Computed values

Compound; Symmetry; Case; Method; Result
La3Ni2Al7; R-3m; -; r2SCAN; average imaginary part of the interband relative permittivity (800–2500 nm) 36
ScHf2Ru3; P-3m1; -; r2SCAN; "mean atoms-in-molecules (AIM) charge on Sc 1.53 e; mean atoms-in-molecules (AIM) charge on Hf 1.54 e; mean atoms-in-molecules (AIM) charge on Ru -1.54 e"
MnFeSi2; P4/mmm; -; r2SCAN; "distance between the nearest iron and silicon atoms 2.38 angstrom; distance between the nearest manganese and silicon atoms 2.38 angstrom"
CuAs2O6; C2/m; -; HSE06; max. abs. magnetic moment per Cu atom (within atomic spheres) 0.81 Bohr magnetons
CsPa2O6; Fd-3m; -; HSE06; calculated Eg 0.00 eV
RbBaRhF6; F-43m; -; r2SCAN; "electron density-of-states effective mass 4.7 m₀; NC (300 K) 2.5e+20 cm⁻³; energy distance from the lowest conduction band to the next 0.32 eV; hole effective mass 10 m₀; hole DOS effective mass 30 m₀; effective valence band density of states (300 K) 4.1e+21 cm⁻³"
AgN3O4; Pbca; -; r2SCAN; "mh* along b 2.6 m₀; hole effective mass along c 11 m₀"
ScZrRu; C2/m; -; r2SCAN; "wavelength of the dip in reflectivity 490 nm; reflectance at the dip 50 %"
LaMg2NbN4; Pmn2_1; -; r2SCAN; "∂Eg/∂p 11.4 meV/GPa; calculated volume deformation potential of the band gap aV -1.24 eV; calculated direct band gap deformation potential ∂Eg,dir/∂ln V -1.32 eV; bulk modulus of elasticity 109 GPa"
Hf3MnPt12; P4/mmm; -; r2SCAN; "mean atoms-in-molecules (AIM) charge on Hf 2.00 e; mean atoms-in-molecules (AIM) charge on Mn 1.11 e; mean atoms-in-molecules (AIM) charge on Pt -0.59 e"
BaAgZn; P-6m2; -; r2SCAN; "shear modulus 9.2 GPa; elastic modulus 25.3 GPa; Poisson ratio 0.38; mass per unit volume 5.93 g cm⁻³; bulk modulus of elasticity 32.5 GPa; Ranganathan–Ostoja-Starzewski anisotropy index 0.40"
Rb2RuO4; Pnma; -; HSE06; calculated minimum vertical gap between the valence and conduction bands 2.69 eV
C2H5N9O; P2_1/c; -; r2SCAN+rVV10; VB1–VB2 splitting 0.00 eV
NbVNi2; P4/mmm; -; r2SCAN; "niobium 4d occupation number per atom 4.5; EF-referenced center of mass of the occupied Nb 4d partial DOS -2.62 eV; vanadium 3d occupation number per atom 3.9; EF-referenced center of mass of the occupied V 3d partial DOS -1.75 eV; nickel 3d occupation number per atom 8.8; EF-referenced center of mass of the occupied Ni 3d partial DOS -2.32 eV"
HfAuSi; Cmcm; -; r2SCAN; "smallest silicon–silicon separation d_min 2.34 angstrom; distance between the nearest gold and silicon atoms 2.48 angstrom; distance between the nearest hafnium and silicon atoms 2.71 angstrom"
La2MgNi4Sn3; P-4m2; -; r2SCAN; volume 20.1 Å3/atom
RbLuMgSe3; Cmcm; -; r2SCAN+rVV10; calculated minimum vertical gap between the valence and conduction bands 2.95 eV
Sc6C2S; P-31m; -; r2SCAN; "real permittivity ε′ at 633 nm 2.1; imaginary relative permittivity (2nk) at 633 nm 7.4"
RuZnSn4; I4/mcm; 119Sn Mössbauer effect; r2SCAN; "Sn isomer shift relative to CaSnO3 or SnO2 2.11 mm/s; Mössbauer quadrupole splitting of tin -0.52 mm/s; electric field gradient (EFG) Vzz at tin nuclei 5.52 ×10²¹ V/m²; quadrupole asymmetry parameter for tin 0.96"
La6Bi2ON; Fm-3m; -; r2SCAN+rVV10; "distance between the nearest lanthanum and nitrogen atoms 2.52 angstrom; distance between the nearest lanthanum and oxygen atoms 2.55 angstrom; distance between the nearest lanthanum and bismuth atoms 3.58 angstrom"
Cs3InV2Cl9; C2/m; -; r2SCAN+U+rVV10; "electric field gradient (EFG) Vzz at indium nuclei -1.42 ×10²¹ V/m²; quadrupole asymmetry parameter for indium 0.02; In quadrupolar coupling constant CQ (absolute value) 26.5 MHz; In NQR frequency ν_NQR (highest line) 4.42 MHz; electric field gradient (EFG) Vzz at vanadium nuclei -3.67 ×10²¹ V/m²; quadrupole asymmetry parameter for vanadium 0.18"
Rb3SrZn2F9; P-3m1; -; r2SCAN; conduction-band effective mass 0.50 m₀
Y8InSb3Te4; R-3m; -; r2SCAN+rVV10; "R(450 nm) 33 %; R(550 nm) 34 %; R(633 nm) 29 %; R(650 nm) 28 %"
Ca2PtGe3; Fmmm; -; r2SCAN; "platinum 5d occupation number per atom 9.2; EF-referenced center of mass of the occupied Pt 5d partial DOS -3.35 eV; germanium 4s occupation number per atom 1.5; EF-referenced center of mass of the occupied Ge 4s partial DOS -8.85 eV; germanium 4p occupation number per atom 3.3; EF-referenced center of mass of the occupied Ge 4p partial DOS -3.02 eV"